Computed values

r2SCAN+rVV10 run on hydroxylated α-cristobalite SiO2(101) (single silanols, 4.9 OH/nm²), band of the antisymmetric Si-C stretch of CH3 bonded to Si (mixed with the rock of CH3 bonded to Si; 2 modes per cell) at the reacting site before the step O-SiMe3* + AlCl3 → O-AlCl2* + SiMe3Cl (earlier: SiMe3(NMe2) binds at O-H and loses NMe2 as HNMe2), in-plane cell area of 1.6 nm² (remark: not checked against measurements; less sure, as it couples to atoms that were held) finished: IR band intensity per simulation cell (electric field along the surface normal) = 0.5 km/mol
rev-vdW-DF2 run on (2×1) reconstruction of clean Si(001), band of the wag of AsH2 bonded to Si (one mode per cell) at the reacting site after the step AsH3(g) → AsH2* + H* (at neighbouring atoms of two dimers in one row (bare Si and bare Ge)), in-plane cell area of 2.4 nm² (remark: not checked against measurements; the product may have lower forms) finished: IR band intensity per simulation cell (electric field along the surface normal) = 5.0 km/mol